Simulation summary

Q: What does r2SCAN+rVV10 give for Bi$_{3}$B$_{5}$O$_{12}$ (Pnma)?
A: The hole mass (along b) is 2.2 m_e, the hole mass (along c) is 2.9 m_e and the hole mass (along a) is 5.2 m_e.

Task: estimate the r2SCAN shifted to the HSE06 gap result for ZnBaPF (P4/nmm).
Answer: refractive index at long wavelengths 2.56, electronic permittivity 6.55, refractive index at 589 nm 2.79, birefringence at long wavelengths 0.241, birefringence at 589 nm 0.369 and onset of direct absorption at 1 per μm 2.67 eV

Q: What does DFT (r2SCAN) give for intermetallic TaNi$_{4}$Pt (F$\bar{4}$3m)?
A: The sizes of spin moments (with spin-orbit coupling, Ni) is 0.29 μB and the net spin moment (with spin-orbit coupling) is 0.96 μB per formula unit.

Task: estimate the DFT (r2SCAN) result for intermetallic CaGa$_{4}$ (I4/mmm).
Answer: states at the Fermi level 0.15 per eV per atom